DFT results

compound	symmetry	case	method	remark	largest lasting moment of a d shell in the paramagnet [μB]	largest instantaneous moment of a d shell [μB]
ZnMn3O7	R-3	Ag substituting for Zn, 1 in 4	PBEsol+DMFT	not the ground state	2.936	3.140